crystal	symmetry	case	theory	remark	hole effective mass (harmonic mean over directions) [m0]
C4Cl6Ge2O4Ru	P21/c	at 2 GPa	r2SCAN+D3(BJ)	doubtful	3.357
Al3Ga3S6TeSe2	Cm	+3% biaxial strain in the (001) plane, other dimensions held	BLYP+D3(BJ)	-	0.892
ScOI	Pmmn	-	LDA (VWN)	-	0.897
SiAs2O7	P63/m, No. 176	-	DFT (PBEsol)	-	2.741